{"compound": "aqueous half-reaction [RuO3(OH)(H2O)] + H⁺ + e⁻ ⇌ [RuO(OH)4]", "method": "ωB97M-V/SMD//B3LYP-D4 with 12 explicit outer waters", "remark": "the method's mean absolute error on like measurements is 0.19 V; spin-contaminated; a structure keeps a stray imaginary mode", "standard reduction potential vs SHE [V]": 1.82}
{"compound": "aqueous half-reaction [VF3(H2O)3] + e⁻ ⇌ [VF3(H2O)3]⁻", "method": "r²SCAN-D4/SMD//B3LYP-D4 with no outer waters and a literature proton hydration energy", "remark": "the same calculation in ωB97M-V/SMD missed its lab check; the method's mean absolute error on like measurements is 0.26 V", "standard reduction potential vs SHE [V]": -1.78}
{"compound": "half-reaction [Ru(OH)3(H2O)3]⁺(aq) + H⁺(aq) + e⁻ → [Ru(OH)2(H2O)4]⁺(aq)", "method": "r²SCAN-D4/SMD//B3LYP-D4 with 12 explicit outer waters", "remark": "the method's mean absolute error on like measurements is 0.30 V", "standard reduction potential vs SHE [V]": 0.45}
{"compound": "aqueous half-reaction [MoF2(OH)2(H2O)2] + H⁺ + e⁻ ⇌ [MoF2(OH)(H2O)3]", "method": "r²SCAN-D4/SMD//B3LYP-D4 with 12 explicit outer waters", "remark": "the method's mean absolute error on like measurements is 0.30 V", "standard reduction potential vs SHE [V]": -0.30}
{"compound": "half-reaction [Ru(OH)2(H2O)4]⁺(aq) + H⁺(aq) + e⁻ → [Ru(OH)(H2O)5]⁺(aq)", "method": "PBE0-D3(BJ)/SMD//B3LYP-D4 with no outer waters", "remark": "the same calculation in ωB97M-V/SMD missed its lab check; the method's mean absolute error on like measurements is 0.38 V", "standard reduction potential vs SHE [V]": -0.13}
{"compound": "the aqueous half-reaction [Pt(OH)6]²⁻ + 2 H⁺ + 2 e⁻ ⇌ [Pt(OH)4]²⁻ + 2 H2O", "method": "ωB97M-V/SMD//B3LYP-D4 with 12 explicit outer waters plus a DLPNO-CCSD(T) correction found without them", "remark": "the method's mean absolute error on like measurements is 0.09 V", "standard reduction potential vs SHE [V]": 0.73}
{"compound": "aqueous half-reaction [Mn(OH)4(H2O)2]⁻ + H⁺ + e⁻ ⇌ [Mn(OH)3(H2O)]⁻ + 2 H2O", "method": "ωB97M-V/C-PCM//B3LYP-D4 with no outer waters", "remark": "the same calculation in ωB97M-V/SMD missed its lab check; a structure keeps a stray imaginary mode", "standard reduction potential vs SHE [V]": 0.48}
{"compound": "half-reaction [Co(OH)2(H2O)4]⁺(aq) + H⁺(aq) + e⁻ → [Co(OH)(H2O)5]⁺(aq)", "method": "LC-ωPBE-D3(BJ)/SMD//B3LYP-D4 with no outer waters", "remark": "the same calculation in ωB97M-V/SMD missed its lab check; the method's mean absolute error on like measurements is 0.44 V", "standard reduction potential vs SHE [V]": 1.91}
{"compound": "aqueous half-reaction [Co(C6H5N3)(H2O)5]³⁺ + e⁻ ⇌ [Co(C6H5N3)(H2O)5]²⁺", "system": "ligand, in any protonation state: benzotriazole", "method": "ωB97M-V/C-PCM//B3LYP-D4 with no outer waters and a literature proton hydration energy", "remark": "the same calculation in ωB97M-V/SMD missed its lab check", "standard reduction potential vs SHE [V]": 3.12}
{"compound": "aqueous half-reaction [MoO2F2(H2O)2] + H⁺ + e⁻ ⇌ [MoOF2(OH)(H2O)2]", "method": "r²SCAN-D4/SMD//B3LYP-D4 with 12 explicit outer waters", "remark": "the method's mean absolute error on like measurements is 0.30 V", "standard reduction potential vs SHE [V]": -0.04}
{"compound": "the aqueous half-reaction [Cu(C3H5NO2S)(H2O)3] + e⁻ ⇌ [Cu(C3H5NO2S)(H2O)]⁻ + 2 H2O", "system": "ligand, in any protonation state: L-cysteinate", "method": "ωB97M-V/SMD//B3LYP-D4 with 12 explicit outer waters", "remark": "the method's mean absolute error on like measurements is 0.19 V", "standard reduction potential vs SHE [V]": -0.17}
{"compound": "aqueous half-reaction [MoO3Cl]⁻ + H2O + e⁻ ⇌ [MoO2Cl(OH)2]²⁻", "method": "ωB97M-V/SMD//B3LYP-D4 with 12 explicit outer waters", "remark": "the method's mean absolute error on like measurements is 0.19 V", "standard reduction potential vs SHE [V]": -0.30}
{"compound": "the aqueous half-reaction [Mn(OH)2(H2O)4]⁺ + e⁻ ⇌ [Mn(OH)2(H2O)4]", "method": "r²SCAN-D4/SMD//B3LYP-D4 with 12 explicit outer waters", "remark": "the method's mean absolute error on like measurements is 0.30 V", "standard reduction potential vs SHE [V]": 0.03}
{"compound": "aqueous half-reaction [SnF2(OH)2(H2O)2] + 2 e⁻ ⇌ [SnF2(OH)2]²⁻ + 2 H2O", "method": "ωB97M-V/SMD//B3LYP-D4 with 12 explicit outer waters", "remark": "the method's mean absolute error on like measurements is 0.19 V", "standard reduction potential vs SHE [V]": -0.38}
{"compound": "aqueous half-reaction [Fe(NH3)6]³⁺ + e⁻ ⇌ [Fe(NH3)6]²⁺", "method": "PBE0-D3(BJ)/SMD//B3LYP-D4 with 12 explicit outer waters", "remark": "the method's mean absolute error on like measurements is 0.19 V", "standard reduction potential vs SHE [V]": 0.95}
{"compound": "the aqueous half-reaction [RuO4]⁻ + H2O + e⁻ ⇌ [RuO3(OH)2]²⁻", "method": "r²SCAN-D4/SMD//B3LYP-D4 with 12 explicit outer waters", "remark": "the method's mean absolute error on like measurements is 0.30 V", "standard reduction potential vs SHE [V]": 0.70}
{"compound": "the aqueous half-reaction [Te(OH)6] + 2 H⁺ + 2 e⁻ ⇌ [TeO(OH)2(H2O)] + 2 H2O", "method": "r²SCAN-D4/SMD//B3LYP-D4 with no outer waters", "remark": "the same calculation in ωB97M-V/SMD missed its lab check; the method's mean absolute error on like measurements is 0.26 V", "standard reduction potential vs SHE [V]": 0.85}
{"compound": "aqueous half-reaction [Pt(OH)3(H2O)3]⁺ + 2 H⁺ + 2 e⁻ ⇌ [Pt(OH)(H2O)3]⁺ + 2 H2O", "method": "ωB97M-V/C-PCM//B3LYP-D4 with no outer waters", "remark": "the same calculation in ωB97M-V/SMD missed its lab check", "standard reduction potential vs SHE [V]": 1.11}
{"compound": "the aqueous half-reaction [MoO2F2(H2O)2] + e⁻ ⇌ [MoOF2(OH)2]⁻ + H2O", "method": "LC-ωPBE-D3(BJ)/SMD//B3LYP-D4 with no outer waters and a literature proton hydration energy", "remark": "the same calculation in ωB97M-V/SMD missed its lab check; the method's mean absolute error on like measurements is 0.44 V", "standard reduction potential vs SHE [V]": 0.30}
{"compound": "aqueous half-reaction [SnCl3(OH)3]²⁻ + 2 H⁺ + 2 e⁻ ⇌ [SnCl3(OH)]²⁻ + 2 H2O", "method": "DLPNO-CCSD(T)/CBS//B3LYP-D4 plus ωB97M-V/SMD solvation with no outer waters", "remark": "the same calculation in ωB97M-V/SMD missed its lab check; the method's mean absolute error on like measurements is 0.29 V", "standard reduction potential vs SHE [V]": 0.21}
{"compound": "aqueous half-reaction [MoO(OH)4]⁻ + H2O + H⁺ + e⁻ ⇌ [Mo(OH)5(H2O)]⁻", "method": "PBE0-D3(BJ)/SMD//B3LYP-D4 with no outer waters", "remark": "the same calculation in ωB97M-V/SMD missed its lab check; the method's mean absolute error on like measurements is 0.38 V", "standard reduction potential vs SHE [V]": -0.95}
{"compound": "aqueous half-reaction [Co(C3H4N2)(H2O)5]³⁺ + e⁻ ⇌ [Co(C3H4N2)(H2O)5]²⁺", "system": "ligand, in any protonation state: pyrazole", "method": "PBE0-D3(BJ)/SMD//B3LYP-D4 with no outer waters and a literature proton hydration energy", "remark": "the same calculation in ωB97M-V/SMD missed its lab check; the method's mean absolute error on like measurements is 0.38 V", "standard reduction potential vs SHE [V]": 2.64}
{"compound": "aqueous half-reaction [WO3(OH)]⁻ + 2 H2O + e⁻ ⇌ [WO(OH)5]²⁻", "method": "ωB97M-V/SMD//B3LYP-D4 with 12 explicit outer waters", "remark": "the method's mean absolute error on like measurements is 0.19 V", "standard reduction potential vs SHE [V]": -1.05}
{"compound": "the aqueous half-reaction [Mn(OH)4(H2O)2]⁻ + e⁻ ⇌ [Mn(OH)4]²⁻ + 2 H2O", "method": "ωB97M-V/C-PCM//B3LYP-D4 with no outer waters and a literature proton hydration energy", "remark": "the same calculation in ωB97M-V/SMD missed its lab check; a structure keeps a stray imaginary mode", "standard reduction potential vs SHE [V]": -0.62}